* Tc2RhSi2 [I4/mmm]: DFT (r2SCAN) density 9.06 g/cm³, cohesive energy 5.95 eV/atom, states at Fermi level 0.58 per eV per atom
* Ag2MoO4 [Fd-3m]: DFT (r2SCAN) density 6.21 g/cm³, energy above competing phases -25 meV/atom, cohesive energy 4.56 eV/atom [experiment: density = 6.18 g/cm³ (cubic, 298 K)]
* KCaF3 [Pnma]: vdW-DF3-opt2 density 2.74 g/cm³, energy above competing phases -1 meV/atom [experiment: KCaF3 (Pnma): density = 2.67 g/cm³ (single crystal, laser host, lightly Yb-doped)]
* K2ZnOS [Ima2]: DFT (r2SCAN) density 2.96 g/cm³, energy above competing phases 77 meV/atom, cohesive energy 3.14 eV/atom
* 2H delafossite copper(I) chromite: r2SCAN+U density 5.62 g/cm³, energy above competing phases -50 meV/atom
* Mg3In2As4 [P-43m]: rev-vdW-DF2 density 4.08 g/cm³, energy above competing phases 231 meV/atom, states at Fermi level 0.40 per eV per atom
* YbPd3S4 [Pm-3n]: DFT (r2SCAN) density 7.00 g/cm³, energy above competing phases -32 meV/atom, cohesive energy 4.26 eV/atom, states at Fermi level 0.74 per eV per atom
* SmAuS2 [R-3m]: DFT (r2SCAN) density 6.01 g/cm³, energy above competing phases 75 meV/atom
* Cd2SeCl2 [I-4m2]: r2SCAN+D4 density 4.49 g/cm³
* ZrPdSn [F-43m]: DFT (r2SCAN) density 8.18 g/cm³, energy above competing phases -164 meV/atom, cohesive energy 5.21 eV/atom [experiment: density = 8.32 g/cm³ (AgAsMg type, powder, X-ray density)]
* CaY2Te4 [Fd-3m]: r2SCAN+rVV10 density 4.55 g/cm³, energy above competing phases 93 meV/atom, cohesive energy 4.64 eV/atom
* YOBr3 [Cmc21]: r2SCAN+rVV10 density 4.28 g/cm³, energy above competing phases 45 meV/atom, cohesive energy 4.24 eV/atom
* Ge11Si3 [R3]: r2SCAN+rVV10 density 4.77 g/cm³, energy above competing phases 6 meV/atom, cohesive energy 4.22 eV/atom
* LiBiOTe [P3m1]: vdW-DF3-opt2 density 6.86 g/cm³, energy above competing phases 206 meV/atom
* rhodium triantimonide [Im-3]: DFT (r2SCAN) density 7.70 g/cm³, energy above competing phases -65 meV/atom, cohesive energy 3.71 eV/atom, states at Fermi level 0.00 per eV per atom [experiment: density = 7.9 g/cm³ (skutterudite, 298 K, X-ray density)]
* Li2TcN3 [C2/m]: DFT (r2SCAN) density 4.65 g/cm³, cohesive energy 4.12 eV/atom, states at Fermi level 0.055 per eV per atom
* BaIr2BP [P4/nmm]: DFT (r2SCAN) density 10.01 g/cm³, energy above competing phases -3 meV/atom, cohesive energy 5.97 eV/atom, states at Fermi level 0.42 per eV per atom
* Ga4Al6Sn [I4/mmm]: DFT-PBE density 4.56 g/cm³, energy above competing phases 40 meV/atom, cohesive energy 3.08 eV/atom, states at Fermi level 0.43 per eV per atom
* ordered Mg0.5Zn0.5 [P213]: DFT (r2SCAN) density 4.11 g/cm³, cohesive energy 1.59 eV/atom, states at Fermi level 0.193 per eV per atom
* KVO3 [P4mm]: r2SCAN+rVV10 density 3.56 g/cm³, energy above competing phases 67 meV/atom, cohesive energy 5.38 eV/atom [experiment: KVO3 (orthorhombic, Pbcm): density = 2.9 g/cm³ (directly measured)]
* Co8S9Cl60 [P2]: DFT (r2SCAN) density 2.57 g/cm³, energy above competing phases 45 meV/atom, cohesive energy 2.32 eV/atom
* LuCuSe2 [Pnma]: r2SCAN+D4 density 7.44 g/cm³, energy above competing phases 21 meV/atom [experiment: LuCuSe2 (trigonal, P-3): density = 7.35 g/cm³ (X-ray)]
* nickel fluosilicate [R-3]: r2SCAN+U density 3.86 g/cm³, energy above competing phases -25 meV/atom
* Pb2(BO3)F [P3m1]: DFT-PBEsol density 6.93 g/cm³